interstitial hydrogen in amorphous SnO2, charge -1, hydroxyl O bonded to Sn at 2.07 and 2.13 Å, next O at 1.7 Å from H | r²SCAN (remark: a learned potential made the glass; this method's wavenumbers just missed their lab check) | harmonic ν(O-H): 3225 cm⁻¹ | d_O-H: 0.988 Å | H Bader charge: 0.64 e
interstitial H in amorphous In-Ga-Mg oxide (In:Ga:Mg = 1:1:1), charge +1, as a hydroxyl whose O is bonded to Mg at 2.08 Å, Mg at 2.09 Å, In at 2.10 Å, with the next O 1.67 Å from H | r²SCAN (remark: a learned potential made the glass; this method's wavenumbers just missed their lab check) | harmonic ν(O-H): 3088 cm⁻¹ | d_O-H: 0.997 Å | H Bader charge: 0.61 e
interstitial H in amorphous In-Al oxide (In:Al = 2:1), charge -1, as a hydroxyl whose O is bonded to Al at 1.80 Å, In at 2.20 Å, with the next O 1.54 Å from H | r²SCAN (remark: a learned potential made the glass; this method's wavenumbers just missed their lab check) | harmonic ν(O-H): 2889 cm⁻¹ | d_O-H: 1.003 Å | H Bader charge: 0.62 e
hydrogen interstitial (H_i) in amorphous In-Sn oxide with In:Sn = 1:1, charge state q = +1, hydroxyl with r(O–Sn) = 2.21 Å, r(O–In) = 2.28, 2.29 Å and r(H···O) = 1.83 Å to the next O | r²SCAN (remark: a learned potential made the glass; this method's wavenumbers just missed their lab check) | harmonic ν(O-H): 3280 cm⁻¹ | d_O-H: 0.988 Å | H Bader charge: 0.61 e
H_i in a-In-Al-Zn-O (In:Al:Zn = 3:1:2), charge state q = +1, hydroxyl with r(O–Zn) = 2.04 Å, r(O–In) = 2.22, 2.34 Å and r(H···O) = 1.73 Å to the next O | r²SCAN (remark: a learned potential made the glass; this method's wavenumbers just missed their lab check) | harmonic ν(O-H): 3148 cm⁻¹ | d_O-H: 0.995 Å | H Bader charge: 0.60 e
hydrogen interstitial (H_i) in amorphous In-Mg oxide with In:Mg = 5:1, charge -1, hydroxyl O bonded to In at 2.14 and 2.36 Å, next O at 1.51 Å from H | r²SCAN (remark: a learned potential made the glass; this method's wavenumbers just missed their lab check) | harmonic ν(O-H): 2778 cm⁻¹ | d_O-H: 1.009 Å | H Bader charge: 0.61 e
hydrogen interstitial (H_i) in amorphous In-Ta oxide with In:Ta = 5:1, q = -1, hydroxyl with O–In = 2.16 Å and O–Ta = 2.18 Å, next O at 1.93 Å from H | r²SCAN (remark: a learned potential made the glass; this method's wavenumbers just missed their lab check) | harmonic ν(O-H): 3508 cm⁻¹ | d_O-H: 0.974 Å | H Bader charge: 0.58 e